{"formula": "4H-silicon carbide", "case": "As-on-Si substitution adjacent to an O interstitial, 4H polytype, charge 0, spin 1/2, on the quasi-cubic site of Si, about C1 symmetry, nucleus: C with 4 Si at 1.86 to 1.88 Å, 1.86 Å from the atom with the most spin", "xc": "r²SCAN on HSE06 geometries", "remark": "this charge is never the stable one; probably depends on the cell's size; rough, as it's sensitive to the k-mesh; in a test radical the isotropic part was over 25% off the all-electron value", "¹³C Fermi contact term a [MHz]": 49.1, "axial component b of the carbon-13 hyperfine tensor (A∥ = a + 2b) [MHz]": 0.25}
{"formula": "diamond (carbon)", "case": "Al substitutional, charge 0, spin 1/2, about C3v symmetry, nucleus: C with 3 C at 1.49 to 1.50 Å and 1 Al at 1.84 Å, with the most spin", "xc": "DD-PBE0 on HSE06 geometries", "¹³C Fermi contact term a [MHz]": 36.7, "axial component b of the carbon-13 hyperfine tensor (A∥ = a + 2b) [MHz]": 39.5, "spin-up minus spin-down electron count in the atom's Voronoi cell [electrons]": 0.316}